Compound, Symmetry, System, Theory, Remark, Result
VFeAg2S4, No. 38, keeping the Ag2FeSnS4 lattice, PBEsol, -, magnetic moment per atom 0.13 μ_B/atom
CuLiBaSi, No. 160, keeping the BaPdCuSi lattice, HSE06, -, average DOS within approximately ±0.2 eV of the Fermi level 0.292 states/eV per atom; mean Fermi velocity ⟨vF⟩ 5.500 10⁵ m/s
PbHgS2, No. 8, -, PBEsol, -, average volume per atom 28.1 Å³ per atom
CoFeCrSi, No. 216, -, r2SCAN, without LO-TO splitting, highest phonon wavenumber at q = 0 (without LO–TO splitting) 337 cm^-1
MoCaS4, No. 88, -, PBEsol, -, electron effective mass m* 0.85 m0
Ca3CoC4, C2/m, -, HSE06, -, average DOS within approximately ±0.2 eV of the Fermi level 0.208 states/eV per atom; polycrystalline shear modulus in the Voigt-Reuss-Hill approximation 27.65 GPa; VRH-averaged elastic modulus E 73.41 GPa; Poisson's ratio (Hill) 0.327; longitudinal wave speed cL in a polycrystal 5.919 km s⁻¹; transverse elastic wave velocity in the polycrystal 2.999 km s⁻¹
NaRbTeI6, No. 149, -, HSE06, doubtful, hole conductivity effective mass (directional harmonic mean) 5.008 m0
Ni2LaAs2, No. 139, +1.5% biaxial strain parallel to (001), HSEsol, -, average DOS within approximately ±0.2 eV of the Fermi level 0.299 states/eV per atom; energy difference ΔE with respect to the unstrained lattice 4.988 meV per atom; mean in-plane stress (negative in compression) 3.322 GPa
Al5P2As2Bi, No. 160, -1.5% biaxial strain parallel to (0001), r2SCAN+SOC, -, average DOS within approximately ±0.2 eV of the Fermi level 0.073 states/eV per atom
Cd2KCsP2, No. 164, -, PET-OMat-S (machine-learned potential), -, incompressibility 27 GPa
CuPdTiHf, No. 99, -, r2SCAN, -, mass density 10.22 g/cm3; nearest-neighbor distance averaged over all atoms 2.693 Å; unit-cell parameter a 3.231 Å; lattice constant c 6.168 Å; average distance from the Pd site to its 14 nearest neighbors 2.895 Å
Pd3Zn, Pm-3m, -1.5% biaxial strain in the (001) plane, WC, -, lowest optical phonon frequency at Γ (imaginary shown as negative) 133.5 cm^-1
NiRuMo2, No. 139, -, r2SCAN, -, electron-phonon resistivity at 300 K 9.5 micro-ohm cm
In4SSe, C2/m, -, LDA (VWN), -, average DOS within approximately ±0.2 eV of the Fermi level 0.265 states/eV per atom
LiKTe, No. 187, -, PBEsol, -, electron effective mass m* 0.25 m0
Ga3CoTi2, No. 123, -, r2SCAN+rVV10, -, average volume per atom 14.1 Å³ per atom